Calculated properties

Compound, Space group, Theory, Elastic modulus c11 [GPa], Elastic modulus c12 [GPa], Elastic modulus c13 [GPa], Elastic modulus c33 [GPa], Elastic modulus c44 [GPa], Elastic modulus c66 [GPa]
Y2ScGa2, P4/mbm, r2SCAN meta-GGA, 131, 34.3, 52.1, 108, 65.3, 64.8